Computed values

| compound | symmetry | system | functional | remark | result |
|---|---|---|---|---|---|
| Lu5Ge3 | P63/mcm | r2SCAN structure | LAK + Boltzmann transport with a constant mean free path | the same calculation in r2SCAN missed its lab check | n_H(295 K) from the magnitude of the mean Hall coefficient 0.540 ×10²² cm⁻³; Hall mobility at 295 K divided by the mean free path in nm 3.10 cm²/Vs |
| aqueous cleavage of the Si-Cl bond of Si(OSiH3)2(OH)-Cl (a cluster model of SiO2 with leftover Cl) by HF | - | 3 additional explicit H₂O, etchant at 1 mol L⁻¹, associative reaction path | LC-ωPBE-D3(BJ)/SMD//B3LYP-D4 | this method missed its lab check; the change with temperature is unreliable | log₁₀(k_TST/s⁻¹) per bond (80 °C, [etchant] = 1 M) 4.1 |
| amorphous Al2O3 with 7.2 OH per nm² | - | reaction triazole* → triazole at a full inhibitor layer of 1,2,4-triazole (bound by triazole + OH* → C2H2N3* + H2O; 2.7 per nm²), 1.11 nm² cell | r²SCAN+rVV10 | this method missed its lab check on layers' densities and losses; one patch of a glass that a learned potential made; the slab has a lower form | reaction energy ΔE, products in the adsorbed state 0.49 eV; reaction energy after desorption of the gaseous product 1.79 eV; by-product desorption energy 1.30 eV |
| reduced-density amorphous InGaZnO4 (ρ = 5.53 g cm⁻³) | - | O atom (neighbours Ga at 1.82 Å (which has 3 O), Zn at 1.91 Å (4 O), Zn at 1.91 Å (4 O); 3.28 Å from the defect) at an O vacancy (charge +1; the missing O was bonded to 1 Ga and 2 Zn; nearest metals Ga at 1.8 Å, Zn at 1.9 Å, Zn at 2.2 Å, Zn at 3.2 Å and Zn at 3.5 Å) | LAK on r²SCAN geometries | a learned potential made the glass; this form is never the stable one in HSE06 | s contribution to the local spin moment in the PAW sphere 0.008 electrons; spin-up minus spin-down p occupancy of the atom's PAW sphere 0.064 electrons |
| tetragonal YAu2 intermetallic | I4/mmm | - | r²SCAN+SOC + Boltzmann transport | the same calculation in r2SCAN missed its lab check | phonon-limited electrical resistivity along a at 673 K 31.7 μΩ·cm; electrical resistivity due to phonon scattering at 673 K, current along c 25.4 μΩ·cm; direction-averaged phonon-limited resistivity at 673 K 29.3 μΩ·cm |
| gaseous CdBr | - | name: cadmium monobromide | ωB97M-V//ωB97X-D3(BJ) | not checked against measurements | ionisation energy (vertical) 8.42 eV; adiabatic ionization energy 8.35 eV; VEA 2.08 eV; EA (adiabatic) 2.35 eV; anion vertical detachment energy 2.69 eV |
| amorphous 2:1:1 indium-gallium-zinc oxide | - | O atom (neighbours Zn at 2.07 Å (which has 4 O), In at 2.10 Å (5 O), In at 2.11 Å (5 O), In at 2.40 Å (6 O); 3.09 Å from the defect) at an O vacancy (charge +1; the missing O was bonded to 3 In and 1 Zn; nearest metals In at 2.1 Å, Zn at 2.2 Å, In at 2.2 Å, In at 2.6 Å and Ga at 3.3 Å) | LAK on r²SCAN geometries | not checked against measurements; a learned potential made the glass; it may ionize in a larger cell; this form is never the stable one in HSE06 | isotropic ¹⁷O hyperfine constant a_iso -56.8 MHz; principal value of A(¹⁷O) with the smallest magnitude -49.1 MHz; principal ¹⁷O hyperfine coupling constant of intermediate magnitude -49.3 MHz; ¹⁷O hyperfine tensor eigenvalue of greatest magnitude -72.1 MHz |
| the gas-phase dissociation NbCl5(CO) → NbCl5 + CO | - | - | r²SCAN-D4//ωB97X-D3(BJ) | not checked against measurements | ΔE_diss(0 K) 0.38 eV |
| gas-phase dissociative ionization e⁻ + GaHEt2 → GaEt2⁺ + H + 2 e⁻ | - | - | PBE0-D3(BJ)//ωB97X-D3(BJ) | not checked against measurements | 0 K thermochemical limit for the reaction 9.01 eV |
| H-terminated Si(001)-(2×1) except at the reaction site | - | reaction SiH2Cl2(g) → SiH2Cl* + Cl* (dissociative adsorption; SiH2Cl goes to the Sn atom and Cl to the Si atom) at the two atoms of one dimer (bare Si and bare Sn), 2.36 nm² surface cell | RPBE//r²SCAN+rVV10 | r2SCAN+rVV10 missed its lab check on barriers; a barrierless path may exist | transition-state energy relative to the adsorbed state 0.44 eV; transition-state energy relative to the separated reactants 0.55 eV; reverse barrier 1.62 eV; overall activation energy, largest rise from any state to a later one 0.55 eV |
| amorphous gallium zinc oxide with an atomic Ga:Zn ratio of 5:1 | - | Ga atom (neighbours O at 1.86, 1.87, 1.91 and 1.91 Å; nearest metal Ga at 2.84 Å; 1.83 Å from the defect) at an O vacancy (charge +1; the missing O was bonded to 3 Ga; nearest metals Ga at 1.7 Å, Ga at 1.8 Å, Ga at 2.3 Å, Ga at 3.4 Å and Ga at 3.4 Å) | LAK on r²SCAN geometries | not checked against measurements; a learned potential made the glass; the isotropic part lacks core polarization; this form is never the stable one in HSE06 | ⁶⁹Ga isotropic HFC constant 312 MHz; smallest-magnitude ⁶⁹Ga A-tensor principal value 280 MHz; ⁶⁹Ga hyperfine tensor eigenvalue of second-largest magnitude 284 MHz; largest-magnitude principal value of the ⁶⁹Ga hyperfine tensor 371 MHz |
| Al2SiO5 in the amorphous state | - | reaction Al-O + HF → Al-F + H-O of one molecule with one Al-O bond, single representative site, r(Al–O) = 1.8 Å, 4 O on the attacked Al, 1 Si + 2 Al on the leaving O, angles to the bond 92°/138° | r²SCAN+rVV10 | this method missed its lab check on reaction energies; a learned potential made the glass; the search is unsure in glasses with a metal | ΔE_rxn (vs. free molecule + empty glass, negative = favourable) 0.04 eV |
| gaseous Co(tBu-dad) | - | name: (1,4-di-tert-butyl-1,4-diazabutadiene)cobalt | binary-encounter-Bethe (BEB) theory on Hartree-Fock orbitals with an ωB97M-V threshold | not checked against measurements; its ionization threshold is unsure; Hartree-Fock's electronic state may differ from DFT's; a ground state's spin is unsure | peak total electron-impact ionisation cross-section 31.3 Å²; E(σ_max) for electron-impact ionization 78 eV |
| CH3CH(CH3)OH on Al-terminated gamma-TiAl(110) | - | - | rev-vdW-DF2 | - | shortest O–Al bond length between adsorbate and surface 2.03 Å; C–C bond length in the adsorbate 1.51 Å; internal C-O bond length of the adsorbate 1.48 Å |
| substitutional F on the Se site in freestanding 1T-SnSe2 monolayer | - | - | r²SCAN+rVV10 | depends on the cell's size; not checked against measurements | neutral-state formation energy with gaseous F2 and solid selenium as the reference phases -2.47 eV |
| initially clean diamond(100)-(2×1) with symmetric dimers after adsorption of 15.8 O atoms per nm² | - | 1.01 nm² surface cell | HSE06//r²SCAN+rVV10 | a rebuilt layer, which a real surface needn't reach; r2SCAN+rVV10 missed its lab check on level shifts; r2SCAN+rVV10's magnetism here may be an artefact | ΔV_vac relative to the unmodified surface, referenced to the bulk-like potential in the slab interior 3.10 eV |
| germanium (Ge) | - | substitutional mercury, M_tot = 1 μ_B at q = -1, M_tot = 0 μ_B at q = -2 | HSE06 hybrid DFT | such values missed their lab check | spectral width of the emission at T = 0 K (e⁻ capture, initial q = -1) 0.07 eV |
| the gas-phase dissociative electron attachment e⁻ + ZnEt(NEt2) → ZnEt + NEt2⁻ | - | - | ωB97M-V//ωB97X-D3(BJ) | not checked against measurements | 0 K thermochemical limit for the reaction 2.35 eV |
| cubic yttria | - | oxygen self-interstitial, charge -1, spin 1/2, about C1 symmetry, nucleus: O with 4 Y at 2.23 to 2.30 Å, 2.71 Å from the atom with the most spin | DD-PBE0 on HSE06 geometries | this charge is never the stable one | ¹⁷O isotropic hyperfine coupling constant -9.66 MHz; axial component of the ¹⁷O hyperfine tensor, (A∥ − A_iso)/2 -7.46 MHz; ¹⁷O quadrupole coupling constant -0.80 MHz; N↑ − N↓ in the atom's Voronoi cell 0.041 electrons |
| gas-phase DEA reaction BClI2 + e⁻ → BClI + I⁻ | - | - | CCSD(T)//ωB97X-D3(BJ) | not checked against measurements | 0 K thermochemical limit for the reaction 0.36 eV |
| the reaction WF6* + Si* → WF5* + SiF* on Si-terminated tetragonal WSi2(112) | - | - | harmonic transition-state theory on rev-vdW-DF2 | this method missed its lab check on barriers; the surface itself rearranges; DFT didn't follow the whole path | log10 of the reverse rate coefficient in s⁻¹ per surface site at 300 °C, for unit coverages of the reacting species -1.1 |
| amorphous indium zinc oxide with an atomic In:Zn ratio of 1:3 | - | O atom (bonded to 1 In and 3 Zn at 1.93 to 2.26 Å), quenched sample no. 1, free of defects | r²SCAN with semicore states | such values missed their lab check; a learned potential made the glass | nuclear quadrupole coupling constant C_Q of ¹⁷O 3.15 MHz |
| orthorhombic zirconium disilicide (ZrSi2) | Cmcm | slip on (010) with slip vector [100], cut between planes with d = 1.54 Å, axes chosen so that b > a > c | LDA on r²SCAN geometries | not checked against measurements | unstable stacking-fault energy, relaxed only along the normal 2434 mJ/m² |
| amorphous 4:1:1 indium-gallium-zinc oxide | - | O atom (bonded to 1 In and 2 Zn; 2.62 Å from the defect) at interstitial H (charge -1; as a hydroxyl; nearest metals Zn at 2.2 Å, In at 2.4 Å, In at 2.6 Å, Ga at 2.7 Å and Zn at 3.2 Å) | LAK on r²SCAN geometries | such values missed their lab check; a learned potential made the glass; the structure isn't a minimum in HSE06; metals trap two of the electrons, and in HSE06 such forms are almost never as stable as charge +1; includes a lasting rearrangement of the glass | nuclear quadrupole coupling constant C_Q of ¹⁷O 4.39 MHz |